crystal & space group & functional & remark & E_f [eV per atom] \\
\hline
NiRhAl2 & I-4m2 & GGA-PBEsol & - & -0.69 \\
rhombohedral SbTeY2 & R3m & rSCAN & - & -1.46 \\
tetragonal Al2Hf3Zn & P4/mmm & optPBE-vdW & - & -0.29 \\
Mo2RuNi & P4/mmm & MACE-MPA-0 (machine-learned potential) & - & 0.01 \\
cubic HOY & F-43m & GGA-PBEsol & - & -2.39 \\
monoclinic Br2HgI2Ti2 & C2/m & revTPSS & doubtful: it includes the strain energy of another functional's geometry & -0.86 \\
hexagonal Al2PdPtZr2 & P-6m2 & DFT-LDA & doubtful: it includes the strain energy of another functional's geometry & -0.88 \\
trigonal C5Nb2TiW2 & P3m1 & HSE & doubtful: it includes the strain energy of another functional's geometry & -0.21 \\